Simulation summary

cobalt chromate [Pnma, orthorhombic]; PBEsol; net magnetic moment μ: 0.13 μ_B/atom
NiVSi [F-43m, cubic]; PBEsol; net magnetic moment μ: 0.27 μ_B/atom